Simulation summary

With PBEsol ΔSCF on r²SCAN+rVV10 geometries, we obtain for a surface Cu atom (bonded to 9 Cu, and to As of the adsorbate; 0.1 Å above the adsorbate-free surface's top heavy atom) beside intact adsorbed As(NMe2)3 on uncovered (111) face of copper (adsorbed at a surface density of 1.14 × 10¹⁴ per cm²) (remark: its lab check passed, but had no case like this) a Cu 2p3/2 core-level binding energy relative to E_F (calibrated against one experimental peak) of 933.06 eV and a Cu 2p3/2 binding energy shift relative to the substrate peak of 0.25 eV.
Calculations on a surface Cu atom (bonded to O; 0.9 Å below the adsorbate-free surface's top heavy atom; one of 4 alike) beside reacted GaMe3 (split into C2H6Ga (on O) and CH3O (with O from the slab, with no bond to the surface)) on bare Cu2O(111) surface (adsorbed at a surface density of 0.81 × 10¹⁴ per cm²) with r²SCAN ΔSCF on r²SCAN+rVV10 geometries (remark: its lab check passed, but had no case like this; another termination may be more stable; the surface is metastable, as it has a lower form; includes a rearrangement of the slab; its calibration, in a metal, may not carry over; other products may be lower; less sure for a transition metal in a compound) yield a Cu 2p3/2 core ionization energy (relative to the vacuum level of the surface with no adsorbate, calibrated using one experimental peak) of 937.41 eV.